Calculated properties

Calculations on F16SeW3 in No. 1 with DD-RSH-CAM with spin-orbit coupling yield a calculated excess of the least direct gap over the band gap by DD-RSH-CAM of 0.07 eV.
Calculations on Ga4Sb2O9 in Pbam with DD-RSH-CAM with spin-orbit coupling yield a calculated excess of the least direct gap over the band gap by DD-RSH-CAM of 0.08 eV.
Calculations on Zn4GeTe5 in P3m1 with DD-RSH-CAM with spin-orbit coupling yield a calculated excess of the least direct gap over the band gap by DD-RSH-CAM of 0.00 eV.
With DD-RSH-CAM with spin-orbit coupling, we obtain for F7SrTa in No. 11 a calculated excess of the least direct gap over the band gap by DD-RSH-CAM of 0.07 eV.
With DD-RSH-CAM with spin-orbit coupling, we obtain for Ag3S2SbSe2 in No. 5 a calculated excess of the least direct gap over the band gap by DD-RSH-CAM of 0.00 eV.
Calculations on NbRb3S3Te in No. 1 with DD-RSH-CAM with spin-orbit coupling yield a calculated excess of the least direct gap over the band gap by DD-RSH-CAM of 0.00 eV.
Calculations on aluminum monotelluride in No. 12 with DD-RSH-CAM with spin-orbit coupling yield a calculated excess of the least direct gap over the band gap by DD-RSH-CAM of 0.49 eV.
With DD-RSH-CAM with spin-orbit coupling, we obtain for CsAgHfSe3 in P21/m a calculated excess of the least direct gap over the band gap by DD-RSH-CAM of 0.06 eV.
Calculations on As2Ba3Cd2S2 in No. 166 with DD-RSH-CAM with spin-orbit coupling yield a calculated excess of the least direct gap over the band gap by DD-RSH-CAM of 0.01 eV.
With DD-RSH-CAM, we obtain for magnesium acetylide in No. 136 a calculated excess of the least direct gap over the band gap by DD-RSH-CAM of 0.11 eV.
Calculations on AlAsO4 in P21/c with DD-RSH-CAM with spin-orbit coupling yield a calculated excess of the least direct gap over the band gap by DD-RSH-CAM of 0.26 eV.
With DD-RSH-CAM with spin-orbit coupling, we obtain for H6Rb2SiZn in No. 166 a calculated excess of the least direct gap over the band gap by DD-RSH-CAM of 0.13 eV.
With DD-RSH-CAM with spin-orbit coupling, we obtain for AgAl13Na2Te20 in No. 1 a calculated excess of the least direct gap over the band gap by DD-RSH-CAM of 0.07 eV.
Calculations on selenium dioxide in No. 40 with DD-RSH-CAM with spin-orbit coupling yield a calculated excess of the least direct gap over the band gap by DD-RSH-CAM of 0.59 eV.
Calculations on In2AlAs3 in C2221 with DD-RSH-CAM with spin-orbit coupling yield a calculated excess of the least direct gap over the band gap by DD-RSH-CAM of 0.00 eV.
Calculations on O12SnV4 in No. 2 with DD-RSH-CAM with spin-orbit coupling yield a calculated excess of the least direct gap over the band gap by DD-RSH-CAM of 0.01 eV.
With DD-RSH-CAM, we obtain for berlinite (AlPO4) in P3121 a calculated excess of the least direct gap over the band gap by DD-RSH-CAM of 0.09 eV.
Calculations on CsAg2VSe4 in Ama2 with DD-RSH-CAM with spin-orbit coupling yield a calculated excess of the least direct gap over the band gap by DD-RSH-CAM of 0.11 eV.
Calculations on scandium aluminate in No. 161 with DD-RSH-CAM yield a calculated excess of the least direct gap over the band gap by DD-RSH-CAM of 0.16 eV.
Calculations on LiGaS2 in Pna21 with DD-RSH-CAM with spin-orbit coupling yield a calculated excess of the least direct gap over the band gap by DD-RSH-CAM of 0.00 eV.
With DD-RSH-CAM with spin-orbit coupling, we obtain for SrTe4Y2 in No. 122 a calculated excess of the least direct gap over the band gap by DD-RSH-CAM of 0.00 eV.
Calculations on BeHgTe2 in No. 122 with DD-RSH-CAM with spin-orbit coupling yield a calculated excess of the least direct gap over the band gap by DD-RSH-CAM of 0.00 eV.
Calculations on AgCsHfSSe2 in No. 11 with DD-RSH-CAM with spin-orbit coupling yield a calculated excess of the least direct gap over the band gap by DD-RSH-CAM of 0.07 eV.